DFT results

Compound	Symmetry	System	Method	Remark	Substitutional energy [eV]
CrB-type yttrium monosilicide	Cmcm	germanium dopant on a silicon site, 1-in-16 replacement	PBEsol	-	-0.06
Ti<sub>2</sub>NbRu<sub>6</sub>Al<sub>3</sub>	P-3m1	tantalum dopant on a niobium site, 1-in-4 replacement	r2SCAN	-	-0.31
delafossite LaCuO2	R-3m	Mo substituting for La, 1 in 13	r2SCAN	doubtful: it includes the strain energy of another functional's geometry	5.97
Rh<sub>3</sub>Sn	Pm-3m	antimony dopant on a tin site, 1-in-8 replacement	optB88-vdW	doubtful: it includes the strain energy of another functional's geometry	0.08
PtNi<sub>3</sub>Si<sub>4</sub>	P2<sub>1</sub>/m	antimony dopant on a silicon site (next to 6 Ni and 2 Si), 1-in-16 replacement	mBEEF	doubtful: it includes the strain energy of another functional's geometry	1.06
A15 Cr<sub>3</sub>Rh	-	iron dopant on a rhodium site, 1-in-8 replacement	optB88-vdW	doubtful: it includes the strain energy of another functional's geometry	4.28
Ga2 Mn6 Sn4 Y1	P6/mmm, hexagonal	Cd substituting for Sn (CdSn) (8-fold site), 1 of 12 replaced	r2SCAN	doubtful: it includes the strain energy of another functional's geometry	0.73
Cs2CdI4	P21/m	Ga substituting for Cd, 1 in 4	r2SCAN+D4	doubtful: it includes the strain energy of another functional's geometry	1.33
TiCr<sub>2</sub>	Fd-3m	yttrium dopant on a titanium site, 1-in-8 replacement	HSE06	-	2.92
B2 CoGa	-	aluminum dopant on a cobalt site, 1-in-16 replacement	rev-vdW-DF2	doubtful: it includes the strain energy of another functional's geometry	1.43
CaSnO3	R-3	Pt substituting for Ca, 1 in 6	HSE06	-	7.80
Mn<sub>2</sub>B (dimanganese boride)	I4/mcm	iron dopant on a manganese site, 1-in-16 replacement	PET-OMat-S (machine-learned potential)	-	0.28
RaCd<sub>2</sub>Sb<sub>2</sub>	P-3m1	gold dopant on a cadmium site, 1-in-12 replacement	PET-MAD-S 1.6+D3(BJ) (machine-learned potential)	-	0.54
CaV<sub>2</sub>O<sub>5</sub>	P2<sub>1</sub>/m	barium dopant on a calcium site, 1-in-4 replacement	r2SCAN	-	0.48
Mn3GeSn2	P6/mmm	Sb substituting for Sn, 1 in 12	SevenNet-l3i5 (machine-learned potential)	-	0.16
Ti5Si3	P63/mcm	V substituting for Ti (8-fold site), 1 in 30	r2SCAN	-	0.04
CrCo2Ga	Fm-3m	Si substituting for Ga, 1 in 8	PBEsol	-	-1.04
ordered Sn<sub>0.125</sub>Si<sub>0.875</sub>C	C2	germanium dopant on a carbon site (site 1 of 4), 1-in-24 replacement	PBEsol+D3	doubtful: it includes the strain energy of another functional's geometry	3.34
YSc<sub>5</sub>AlN<sub>7</sub>	Cm	phosphorus dopant on a nitrogen site (site 2 of 7), 1-in-14 replacement	HSE06	doubtful: it includes the strain energy of another functional's geometry	2.06
GdCoSi<sub>3</sub>	I4mm	nickel dopant on a silicon site (5-fold site), 1-in-15 replacement	r2SCAN	-	-0.03
Sc<sub>4</sub>AsTe<sub>3</sub>	I4/mmm	phosphorus dopant on a tellurium site (site 1 of 2), 1-in-12 replacement	HSE06	-	-0.75
Cu<sub>3</sub>N (tricopper nitride)	Pm-3m	cadmium dopant on a copper site, 1-in-24 replacement	PET-OMat-S (machine-learned potential)	-	0.41
Ba<sub>4</sub>PdAg<sub>3</sub>	Pmm2	indium dopant on a palladium site, 1-in-4 replacement	PET-OMat-S (machine-learned potential)	-	0.34
Mg2Hf2Pt3	R3m	Pb substituting for Mg (13-fold site), 1 in 8	LDA	doubtful: it includes the strain energy of another functional's geometry	1.72
Ta<sub>2</sub>Ge	Pnma	aluminum dopant on a germanium site, 1-in-8 replacement	HSE06	-	0.49
TiSi<sub>4</sub>C<sub>5</sub>	Imm2	germanium dopant on a carbon site (next to 4 Si), 1-in-25 replacement	r2SCAN+SOC	doubtful: it includes the strain energy of another functional's geometry	3.40
AlVO<sub>4</sub> (aluminium orthovanadate)	F-43m	germanium dopant on a vanadium site, 1-in-4 replacement	r2SCAN	-	5.62
SrNi2Al9	P6/mmm	Pd substituting for Ni, 1 in 12	PBEsol	-	-0.01
ZnVO3	Cmcm	P substituting for O (4-fold site), 1 in 18	PBEsol	-	4.67
NpH<sub>3</sub> (neptunium trihydride)	P-3m1	strontium dopant on a neptunium site, 1-in-12 replacement	optPBE-vdW	doubtful: it includes the strain energy of another functional's geometry	-0.34
Ba<sub>4</sub>SrAu	P2<sub>1</sub>/m	gallium dopant on a gold site, 1-in-4 replacement	r2SCAN	doubtful: the cells may be in different spin or electronic states, so their differences needn't come from the stated change	0.18
ZrPt<sub>7</sub>Ge<sub>2</sub>	Fmmm	copper dopant on a platinum site (10-fold site), 1-in-21 replacement	r2SCAN	-	0.87